Within PBEsol, Os substituting for W at a ⟨100⟩ edge dislocation in W (No. 229) (slip vector ⟨100⟩ on (011), line sense along ⟨011⟩, one defect per 8.9 Å of dislocation length) is found to have a distance from Os to its nearest atom (in the bulk) of 2.74 Å and a Löwdin charge of Os (in the bulk) of 0.26 e.